{"formula": "α-quartz SiO2", "sg": "P3221", "xc": "GGA-PBEsol", "ΔE (vs. P41212 phase) [meV atom⁻¹]": 1.50}
{"formula": "α-quartz GeO2", "sg": "P3121", "xc": "GGA-PBE", "ΔE (vs. P41212 phase) [meV atom⁻¹]": -0.47}
{"formula": "hexagonal CO2", "sg": "P6422", "xc": "PW91", "ΔE (vs. P41212 phase) [meV atom⁻¹]": 249.8}